[HSE06 hybrid DFT] TiNbZn2 (space group P4/mmm), neutral Zn-site vacancy, 32-atom simulation cell: electronic density of states near the Fermi level (within about 0.4 eV) = 0.537 states/eV per atom
[HISS] PdGaAl (space group I4mm): electronic density of states near the Fermi level (within about 0.4 eV) = 0.189 states/eV per atom
[r2SCAN meta-GGA] copper germanium sulfide (Cu2GeS3) (space group Imm2), Te-for-S substitution (next to 2 Cu and 2 Ge), site fraction 1/15: electronic density of states near the Fermi level (within about 0.4 eV) = 0.095 states/eV per atom
[r2SCAN meta-GGA] Ta4Ru5Zn (space group P4/mmm), neutral Zn-site vacancy, 40-atom simulation cell: electronic density of states near the Fermi level (within about 0.4 eV) = 0.775 states/eV per atom
[r2SCAN+SOC] PdCuAl2 (space group P4/mmm), neutral Pd-site vacancy, 32-atom simulation cell: electronic density of states near the Fermi level (within about 0.4 eV) = 0.209 states/eV per atom
[DFT-LDA] YCo5 (space group P6/mmm): electronic density of states near the Fermi level (within about 0.4 eV) = 1.539 states/eV per atom, spin polarisation in the vicinity of the Fermi level = -59.13 %, highest spin moment of any atom = 1.416 μB; vs expt.: ordered moment = 1.72 μB (CaCu5 type, for Co, 3g site, neutron diffraction)
[DFT (PBEsol)] Ti6Rh7Al16 (space group Fm-3m), Ni-for-Rh substitution (site 1 of 2), site fraction 1/7: electronic density of states near the Fermi level (within about 0.4 eV) = 0.494 states/eV per atom
[DFT (PBEsol)] Ta4WCr (space group P4/mmm), neutral Ta vacancy (next to 1 Cr, 9 Ta and 4 W), 24-atom cell: electronic density of states near the Fermi level (within about 0.4 eV) = 1.088 states/eV per atom, spin polarisation in the vicinity of the Fermi level = -2.13 %, net magnetic moment of the simulation cell (spin only) = 0.616 μB, highest spin moment of any atom = 0.290 μB
[DFT (PBEsol)] Cd4Sn4SeS5Te2 (space group I4mm): electronic density of states near the Fermi level (within about 0.4 eV) = 0.184 states/eV per atom
[DFT (PBEsol)] NiB (space group Cmcm), Sn substituting for Ni, 1 in 12: electronic density of states near the Fermi level (within about 0.4 eV) = 0.431 states/eV per atom
[r2SCAN meta-GGA] Sn3Ge4Si5 (space group P1), neutral Ge-site vacancy (site 4 of 4), 24-atom simulation cell: electronic density of states near the Fermi level (within about 0.4 eV) = 0.183 states/eV per atom
[DFT (PBEsol)] ZrPd14Bi (space group P4/mmm), neutral Pd-site vacancy (site 3 of 5), 32-atom simulation cell: electronic density of states near the Fermi level (within about 0.4 eV) = 1.034 states/eV per atom
[DFT (PBEsol)] Zr6MnSi2 (space group P-62m), Bi substituting for Si, 25% Bi: electronic density of states near the Fermi level (within about 0.4 eV) = 1.011 states/eV per atom
[HSEsol] La2MnIr3 (space group R-3m), Ru substituting for Ir, 1 in 12: electronic density of states near the Fermi level (within about 0.4 eV) = 0.494 states/eV per atom, spin polarisation in the vicinity of the Fermi level = 3.82 %, net magnetic moment of the simulation cell (spin only) = 15.45 μB, highest spin moment of any atom = 4.122 μB
[r2SCAN meta-GGA] 1T-vanadium disulfide: electronic density of states near the Fermi level (within about 0.4 eV) = 0.532 states/eV per atom, spin polarisation in the vicinity of the Fermi level = 69.34 %, highest spin moment of any atom = 1.092 μB
[r2SCAN+SOC] Nb6FeSn2 (space group P31m): electronic density of states near the Fermi level (within about 0.4 eV) = 0.710 states/eV per atom
[DFT (PBEsol)] TaMn2S6, Se-for-S substitution (next to 2 Mn and 1 Ta) in a sheet, site fraction 1/18: electronic density of states near the Fermi level (within about 0.4 eV) = 0.392 states/eV per atom, spin polarisation in the vicinity of the Fermi level = -48.99 %, net magnetic moment of the simulation cell (spin only) = 14.83 μB, highest spin moment of any atom = 2.529 μB
[r2SCAN meta-GGA] Ti7AlO12 (space group P1): electronic density of states near the Fermi level (within about 0.4 eV) = 0.388 states/eV per atom, spin polarisation in the vicinity of the Fermi level = 76.20 %, highest spin moment of any atom = 0.943 μB
[r2SCAN meta-GGA] Pd9ZnBi2 (space group P4/mmm), neutral Zn-on-Pd antisite (site 4 of 4), 24-atom simulation cell: electronic density of states near the Fermi level (within about 0.4 eV) = 0.372 states/eV per atom
[HSE06 hybrid DFT] Ba3CaIr2O9 (space group P-3m1) (remark: doubtful: the run may have ended in a false, metastable or unconverged electronic or spin state): electronic density of states near the Fermi level (within about 0.4 eV) = 0.139 states/eV per atom
[HISS] Pt5B2 (space group P-1), neutral B-site vacancy, 28-atom simulation cell: electronic density of states near the Fermi level (within about 0.4 eV) = 0.266 states/eV per atom
[DFT (PBEsol)] CuGa4AlO8 (space group F-43m): electronic density of states near the Fermi level (within about 0.4 eV) = 0.482 states/eV per atom
[DFT (PBEsol)] Sr2Pd3Au3Ga2 (space group C2/m): electronic density of states near the Fermi level (within about 0.4 eV) = 0.383 states/eV per atom
[r2SCAN meta-GGA] Ir3CoCu2Al6 (space group Pmm2), Pd-for-Cu substitution (14-fold site), site fraction 1/8: electronic density of states near the Fermi level (within about 0.4 eV) = 0.301 states/eV per atom, spin polarisation in the vicinity of the Fermi level = -9.31 %, net magnetic moment of the simulation cell (spin only) = 3.795 μB, highest spin moment of any atom = 1.068 μB
[DFT (PBEsol)] GdMnSb2O8 (space group P2): electronic density of states near the Fermi level (within about 0.4 eV) = 0.120 states/eV per atom, spin polarisation in the vicinity of the Fermi level = 99.73 %, ω_max(Γ) of the simulation cell = 688.0 cm-1, highest spin moment of any atom = 6.837 μB
[DFT-LDA] Zn7Al (space group P-6m2), Cd substituting for Zn (site 3 of 3), 1 in 21: electronic density of states near the Fermi level (within about 0.4 eV) = 0.224 states/eV per atom
[HSE12] ZrPd6Ga (space group P4/mmm): electronic density of states near the Fermi level (within about 0.4 eV) = 0.177 states/eV per atom
[HSE06 hybrid DFT] ScNbSi (space group P4/nmm), neutral Nb-site vacancy, 24-atom simulation cell (remark: doubtful: the average over energy may be far from the value at the Fermi level itself, and can even change the other way): electronic density of states near the Fermi level (within about 0.4 eV) = 0.534 states/eV per atom
[HSE06 hybrid DFT] Pt2NiCuAl6 (space group P3m1), neutral Al-site vacancy (next to 3 Ni and 3 Pt), 30-atom simulation cell: electronic density of states near the Fermi level (within about 0.4 eV) = 0.208 states/eV per atom
[WC] TiNbW2N4 (space group Amm2): electronic density of states near the Fermi level (within about 0.4 eV) = 0.280 states/eV per atom
[OFR2] Sr5InGa5 (space group P-6m2), La-for-Sr substitution (5-fold site), site fraction 1/15: electronic density of states near the Fermi level (within about 0.4 eV) = 0.512 states/eV per atom
[optB86b-vdW] U2IrC2 (space group I4/mmm): electronic density of states near the Fermi level (within about 0.4 eV) = 1.600 states/eV per atom, spin polarisation in the vicinity of the Fermi level = 36.68 %, highest spin moment of any atom = 0.760 μB